Simulation summary

GaIn3Sb4 (Amm2) was studied in GGA-PBEsol, where its Debye temperature from elastic constants equals 202.0 K.

Within r²SCANh, WMoHg2O8 (C2) is found to have a theoretical electronic band gap of 3.4 eV.

Within HSE, Mo3V2Hf (Cmmm) is found to have a theoretical electronic band gap of 0.0 eV.

Within HISS, ZnBeMgSe3 (P3m1) (+3.6% shear deformation between [1-100] and [0001]) is found to have a theoretical Eg^dir of 3.644 eV.

V2Hf2N3 (I4/mmm) was studied in r²SCAN, where its E_form equals -1.4 eV per atom.

In (I4/mmm) was studied in r²SCAN, where its DOS within ~0.2 eV of EF equals 0.408 states/eV per atom and its mean Fermi velocity ⟨vF⟩ equals 16.48 10⁵ m/s.

SiC (Cmmm) (-0.8% biaxial strain in the (001) plane) was studied in r²SCAN+D3(BJ), where its lowest zone-center optical phonon frequency (negative if imaginary) equals 249.6 1/cm.

Within BEEF-vdW, TiTaN2 (Cmc21) is found to have an average volume per atom of 10 Å³ per atom.

KCuCl2 (I-42d) (-0.75% biaxial strain in the (001) plane) was studied in CHGNet 0.3.0 (machine-learned potential), where its elastic strain energy equals 0.403 meV/atom and its half-trace of the in-plane stress tensor (compression negative) equals -0.348 GPa.

BeZnSn2As4 (I-42m) was studied in MACE-MPA-0 (machine-learned potential), where its E_form equals -0.2 eV per atom.

Within r²SCAN, Sn7S2SeTe4 (R3m) is found to have a lowest zone-center optical phonon frequency (negative if imaginary) of 18.56 1/cm.

Li3Fr2I4Br (C2/m) was studied in r²SCAN+D3(BJ)-ATM, where its average electron effective mass equals 0.31 m₀.

Within BEEF-vdW, B5N2P2As (Cm) is found to have an average electron effective mass of 0.36 m₀.

CoZn3N (P4/mmm) (+1% uniaxial deformation along [001]) was studied in GGA-PBEsol, where its magnetic moment equals 0.1 μB per atom.

Within r²SCAN, Ba2PI (P-3m1) is found to have a lattice parameter a of 4.649 angstrom, a lattice parameter c of 8.651 angstrom, a crystal density of 4.435 g/cm3 and a nearest-neighbor distance averaged over all atoms of 3.325 angstrom. In experiments on Ba2PI (anti-α-NaFeO2 type, R-3m), the density is 4.48 g/cm³.

Hg4Se3Te (Cm) was studied in GGA-PBEsol, where its average volume per atom equals 30 Å³ per atom.

Within r²SCAN+D3(BJ)-ATM, Mg2LaTaO6 (P21/c) is found to have an average electron effective mass of 1.64 m₀.

Zn2CdTe3 (Cc) (under biaxial strain of -0.75% in the (001) plane) was studied in r²SCAN, where its εs equals 11.

ZnTa2O6 (zinc tantalate) (P42/mnm) (+1.5% uniaxial deformation along [001]) was studied in r²SCAN, where its εs equals 42. Measurements on unstrained ZnTa2O6 (Pbcn) find a static permittivity of 38 (ceramic, microwave frequency).

Cu4IrTi (F-43m) was studied in HSE12, where its average volume per atom equals 13 Å³ per atom.

Within GGA-PBEsol, YLaRu2Sn2 (P4mm) is found to have a bulk modulus B of 81 GPa.

Ga3Co4Ge (P4/mmm) was studied in LDA, where its DOS within ~0.2 eV of EF equals 0.674 states/eV per atom, its spin polarization near the Fermi level equals 16.87 % and its largest single-site spin moment (m_max) equals 0.460 Bohr magnetons.

FeScB2O6 (R-3) was studied in DSH (remark: not the ground state), where its theoretical electronic band gap equals 5.9 eV.

VCa2AsO7 (Cm) (+1% uniaxial deformation along [100]) was studied in GGA-PBEsol, where its εs equals 9.

TaLaAsO (P4/nmm) (constrained to the LaTaPO lattice) was studied in MACE-MPA-0 (machine-learned potential), where its lowest zone-center optical phonon frequency (negative if imaginary) equals 58.50 1/cm.

Within SCAN+rVV10, Al3GaSeTe5 (Pm) (constrained to the GaSb3SeTe5 lattice) is found to have a theoretical Eg^dir of 0.772 eV.

Zn3MgO4 (Cmcm) was studied in MACE-MPA-0 (machine-learned potential), where its E_form equals -1.8 eV per atom.

In2H2I3Br (Fmm2) was studied in r²SCAN, where its crystal density equals 4.451 g/cm3, its nearest-neighbor distance averaged over all atoms equals 2.227 angstrom, its lattice parameter a equals 8.035 angstrom, its b-axis lattice constant equals 11.31 angstrom, its lattice parameter c equals 11.37 angstrom and its average distance from the In site to its 8 nearest neighbors equals 3.605 angstrom.

Cu2CdO4 (I41/amd) was studied in GGA-PBEsol, where its lowest zone-center optical phonon frequency (negative if imaginary) equals 40.61 1/cm.

Within r²SCAN+D3(BJ), kawazulite (Bi2Te2Se) (+3.6% shear deformation between [11-20] and [1-100]) is found to have a nearest-neighbor distance averaged over all atoms of 3.038 angstrom, a shortest Bi–X distance (X in the first shell) of 3.028 angstrom and a largest Bi–ligand distance in the first coordination shell of 3.112 angstrom.

BeZn3SeTe3 (Pmm2) was studied in PBEsol+SOC, where its harmonic average of the effective mass of holes over crystal directions equals 0.196 m₀.

GaRhS (Pmn21) (+2% [010] uniaxial strain, lateral dimensions fixed) was studied in rMS-RPBEl, where its elastic strain energy equals 4.148 meV/atom and its stress along the uniaxial loading direction (positive for tension) equals 4.230 GPa.